Calculated properties

Calculations on anatase TiO2 with 3 Ga_Ti + 1 Ga_i per 16 f.u. (most stable arrangement identified, P1 cell fully relaxed at 0 GPa) with r²SCAN+rVV10 (remark: not checked against measurements) yield a mean bond distance around Ti of 1.945 angstrom, an effective number of neighbours coordinating titanium of 5.8, a mean bond distance around Ga of 1.948 angstrom and an effective number of neighbours coordinating gallium of 5.6.
With r²SCAN+rVV10, we obtain for a rutile TiO2/SnO2 (101) superlattice (layers alternately 2 and 1 cation planes thick, unstressed cell, SG P21/c) (remark: not checked against measurements; the rutile cell can't hold a distortion that may lower it) a mean bond distance around Ti of 1.950 angstrom, a shortest Ti–ligand distance of 1.887 angstrom, an effective number of neighbours coordinating titanium of 5.6, a largest deviation of Ti from its ideal lattice site of 0.15 angstrom, a mean bond distance around Sn of 2.048 angstrom and a shortest Sn–ligand distance of 2.027 angstrom.
With r²SCAN+rVV10, we obtain for the α-PbO2 form of TiO2 co-doped on the Ti sublattice with 2 Ga and 1 W per 8 formula units (most stable arrangement identified, P1 cell fully relaxed at 0 GPa) (remark: not checked against measurements; the α-PbO2-type cell's phonons weren't tested) a mean bond distance around Ti of 1.933 angstrom, an effective number of neighbours coordinating titanium of 5.3, a mean bond distance around Ga of 1.972 angstrom, an effective number of neighbours coordinating gallium of 5.8, a mean bond distance around W of 1.897 angstrom and an effective number of neighbours coordinating tungsten of 5.6.
Calculations on anatase-phase TiO2 in which tellurium replaces 1 of the titanium atoms in 16 formula units (unstressed C2 phase) with r²SCAN+rVV10 (remark: not checked against measurements; functionals give different space groups) yield a mean bond distance around Ti of 1.949 angstrom, a shortest Ti–ligand distance of 1.852 angstrom, an effective number of neighbours coordinating titanium of 5.9, a largest deviation of Ti from its ideal lattice site of 0.11 angstrom, a mean bond distance around Te of 2.066 angstrom and a shortest Te–ligand distance of 1.986 angstrom.
Calculations on an anatase cell of 8 TiO2 units with scandium replacing 2 of the titanium atoms and 2 H in the interstices (most stable ordering identified (P-1), optimized at zero stress) with r²SCAN+rVV10 (remark: not checked against measurements) yield a mean bond distance around Ti of 1.939 angstrom, an effective number of neighbours coordinating titanium of 5.6, a mean bond distance around Sc of 2.077 angstrom, an effective number of neighbours coordinating scandium of 5.9, a mean bond distance around H of 0.977 angstrom and an effective number of neighbours coordinating hydrogen of 1.
Calculations on anatase TiO2 co-doped with 1 Sb on Ti and 1 N on O sites per 8 formula units (space group Cm, lowest-energy configuration sampled, fully relaxed at zero pressure) with r²SCAN+rVV10 (remark: not checked against measurements) yield a mean bond distance around Ti of 1.952 angstrom, an effective number of neighbours coordinating titanium of 5.9, a mean bond distance around Sb of 1.987 angstrom and an effective number of neighbours coordinating antimony of 6.
With r²SCAN+rVV10, we obtain for anatase-phase TiO2 in which 1 Gd and 1 Ta replace Ti atoms in a cell of 8 formula units (most stable arrangement identified, P1 cell fully relaxed at 0 GPa) (remark: not checked against measurements) a mean bond distance around Ti of 1.938 angstrom, a shortest Ti–ligand distance of 1.785 angstrom, an effective number of neighbours coordinating titanium of 5.7, a largest deviation of Ti from its ideal lattice site of 0.32 angstrom, a mean bond distance around Gd of 2.242 angstrom and a shortest Gd–ligand distance of 2.162 angstrom.
With r²SCAN+rVV10, we obtain for a (001) superlattice of anatase TiO2 and ZrO2 (3 and 1 cation planes in turn, stress-free, space group C2) (remark: not checked against measurements; its symmetry isn't settled) a mean bond distance around Ti of 1.954 angstrom, a shortest Ti–ligand distance of 1.870 angstrom, an effective number of neighbours coordinating titanium of 5.9, a largest deviation of Ti from its ideal lattice site of 0.17 angstrom, a mean bond distance around Zr of 2.053 angstrom and a shortest Zr–ligand distance of 2.013 angstrom.
With r²SCAN+rVV10, we obtain for rutile TiO2 (film orientation: (001), biaxial strain: +3%, SG: I-4) (remark: not checked against measurements) a mean bond distance around Ti of 1.953 angstrom, a shortest Ti–ligand distance of 1.870 angstrom, an effective number of neighbours coordinating titanium of 5.6, a largest deviation of Ti from its ideal lattice site of 0.15 angstrom and a largest deviation of O from its ideal lattice site of 0.02 angstrom.
With r²SCAN+rVV10, we obtain for TiO2:Pb (rutile, 1 Pb_Ti + 1 V_O in 16 f.u.) (space group Cm, lowest-energy configuration sampled, fully relaxed at zero pressure) (remark: not checked against measurements; the rutile cell is partly reconstructed; the rutile cell can't hold a distortion that may lower it) a mean bond distance around Ti of 1.941 angstrom, a shortest Ti–ligand distance of 1.752 angstrom, an effective number of neighbours coordinating titanium of 5.6, a largest deviation of Ti from its ideal lattice site of 0.38 angstrom, a mean bond distance around Pb of 2.295 angstrom and a shortest Pb–ligand distance of 2.192 angstrom.
With r²SCAN+rVV10, we obtain for a rutile TiO2 supercell (8 formula units) with 1 W substituting for Ti and 2 N for O (space group Cm, lowest-energy configuration sampled, fully relaxed at zero pressure) (remark: not checked against measurements) a mean bond distance around Ti of 1.959 angstrom, a shortest Ti–ligand distance of 1.861 angstrom, an effective number of neighbours coordinating titanium of 5.8, a largest deviation of Ti from its ideal lattice site of 0.12 angstrom, a mean bond distance around W of 1.910 angstrom and a shortest W–ligand distance of 1.785 angstrom.
Calculations on TiO2:La (rutile, 2 La_Ti + 1 V_O in 8 f.u.) ((001) film, biaxial strain ε = +2%, minimum-energy configuration among those sampled, P1) with r²SCAN+rVV10 (remark: not checked against measurements; the rutile cell is partly reconstructed) yield a mean bond distance around Ti of 1.905 angstrom, a shortest Ti–ligand distance of 1.725 angstrom, an effective number of neighbours coordinating titanium of 4.8, a largest deviation of Ti from its ideal lattice site of 0.75 angstrom, a mean bond distance around La of 2.401 angstrom and a shortest La–ligand distance of 2.312 angstrom.